DFT results

A native indium interstitial (In_i) in IGZO (P2/m) (Ga and Zn ordered in rows, charge +3, on the In site with 6 O at 2.17 to 2.23 Å, atom: In with 5 O at 2.03 to 2.20 Å and 1 Zn at 2.90 Å, part of the defect) was studied in HSE06 ΔSCF on r²SCAN geometries (remark: such values missed their lab check, which had only other elements), where its In 3d core-level shift with respect to the site-averaged pristine bulk value equals 1.32 eV.